[HISS] rhombohedral YGd3O6 [R-3, No. 148], aluminum incorporated on the yttrium sublattice (AlY) (site 2 of 2), 1 of 4 replaced: theoretical largest Eg near the Fermi energy = 6.201 eV, theoretical ε(lowest unoccupied) − ε(highest occupied) = 6.201 eV, total spin magnetic moment of the cell = 84 μB, maximum site-projected spin moment = 6.923 μB